First-principles data

We ran r2SCAN + spin-orbit coupling on electrons as charge carriers in CaP2 (P2_1/c) (remark: The undoped crystal's own electrons and holes change the coefficient by 10 μV/K or more up to 10¹⁸ per cm³ at 900 K, and the second set's often at heavier doping and lower temperature too. Those values hang on the gap, and on giving electrons and holes the same relaxation time. r2SCAN usually makes a gap too narrow. HSE06 gives these bands a gap of 1.52 eV) and found that its Seebeck coefficient (1e+18 cm⁻³ doping, 900 K) is -641 μV/K, its Seebeck coefficient (1e+19 cm⁻³ doping, 900 K) is -524 μV/K, its Seebeck coefficient (1e+20 cm⁻³ doping, 900 K) is -330 μV/K and its Seebeck coefficient (1e+21 cm⁻³ doping, 900 K) is -151 μV/K. We ran r2SCAN + spin-orbit coupling on electrons as charge carriers in PbCuEr (P6_3mc) (remark: The undoped crystal's own electrons and holes change the coefficient by 10 μV/K or more up to 10²¹ per cm³ at 300 K, up to 10²¹ at 600 K and up to 10²¹ at 900 K, and the second set's often at heavier doping and lower temperature too. Those values hang on the overlap, and on giving electrons and holes the same relaxation time. r2SCAN can close a real gap. In the DFT code and without spin-orbit coupling, HSE06 gives these bands no gap) and found that its Seebeck coefficient (1e+18 cm⁻³ doping, 900 K) is -34 μV/K, its Seebeck coefficient (1e+19 cm⁻³ doping, 900 K) is -34 μV/K, its Seebeck coefficient (1e+20 cm⁻³ doping, 900 K) is -35 μV/K and its Seebeck coefficient (1e+21 cm⁻³ doping, 900 K) is -39 μV/K. When electrons as charge carriers in Ruddlesden-Popper distrontium stannate (I4/mmm) is calculated with r2SCAN + spin-orbit coupling, the Seebeck coefficient (1e+18 cm⁻³ doping, 900 K) is -510 μV/K, the Seebeck coefficient (1e+19 cm⁻³ doping, 900 K) is -314 μV/K and the Seebeck coefficient (1e+20 cm⁻³ doping, 900 K) is -138 μV/K. When holes in the valence band of MoAl2O6 (P4_2/mnm) is calculated with r2SCAN + spin-orbit coupling (remark: The undoped crystal's own electrons and holes change the coefficient by 10 μV/K or more up to 10¹⁸ per cm³ at 900 K, and the second set's often at heavier doping and lower temperature too. Those values hang on the gap, and on giving electrons and holes the same relaxation time. r2SCAN usually makes a gap too narrow. HSE06 gives these bands a gap of 2.21 eV), the Seebeck coefficient (1e+18 cm⁻³ doping, 900 K) is 680 μV/K, the Seebeck coefficient (1e+19 cm⁻³ doping, 900 K) is 506 μV/K, the Seebeck coefficient (1e+20 cm⁻³ doping, 900 K) is 310 μV/K and the Seebeck coefficient (1e+21 cm⁻³ doping, 900 K) is 132 μV/K.